Simulation summary

P-4m2 HgCdTe2(100) [zincblende (110)] on F-43m CdTe(110), fit 2 / r²SCAN+rVV10 / work of separation W<sub>sep</sub> 0.746 J/m² / minimum interfacial distance 2.82 Å / interface dipole -0.125 eV
Im-3m Nb(100) on Pbcn BiVO4(010) / r²SCAN+rVV10 / minimum interfacial distance 2.04 Å / interface dipole -1.28 eV
NiSi(011)/CaCrO<sub>4</sub>(110) interface / r²SCAN+rVV10 / minimum interfacial distance 1.63 Å / interface dipole -0.477 eV
Ca<sub>3</sub>AsN(100)/TlCl(110) interface / r²SCAN+rVV10 / work of separation W<sub>sep</sub> 1.08 J/m² / minimum interfacial distance 2.29 Å / interface dipole -1.46 eV